First-principles data

| compound | symmetry | theory | result |
|---|---|---|---|
| NaSc3(H2PO3)6(HPO3)2 | P-1 | r²SCAN | electrons per atom (filled shells, O 2p) 5.0; band centre from the valence band top (filled shells, O 2p) -2.57 eV |
| Fr4Ca3Br10 | I4/mmm | r2SCAN+rVV10 | mean Bader basin volume (Fr) 45.1 Å³; mean Bader basin volume (Ca) 13.2 Å³; mean Bader basin volume (Br) 41.8 Å³ |
| Fe3Cr2P6TeO24 | R3 | r2SCAN+U | electron mass (in the ab plane) 28 m_e; electron mass (along c) 13 m_e |
| Rh3H8 | Pm-3m | r²SCAN | states at the Fermi level per eV per atom of its element (Rh 4d) 0.78; states at the Fermi level per eV per atom of its element (H 1s) 0.081 |
| Mn4Co8Ga3Al | R-3m | r²SCAN | resistivity times mean free path along worst axis 268 ×10⁻¹⁶ Ω m²; spin polarisation of current 2 % |
| Ta6Ru5Pd | Immm | r²SCAN | field gradient Vzz (Pd) 4.87 ×10²¹ V/m²; field gradient's asymmetry (Pd) 0.02; quadrupole coupling size (Pd) 77.7 MHz; highest NQR line (Pd) 23.3 MHz |
| Ti2MoP2 | P4/mbm | r²SCAN | colour CIELAB (L*) 78; colour CIELAB (a*) 2; colour CIELAB (b*) 5; colour CIELAB (C*) 5 |
| Re6CoPd | P-6m2 | r²SCAN | formation energy -0.02 eV per atom |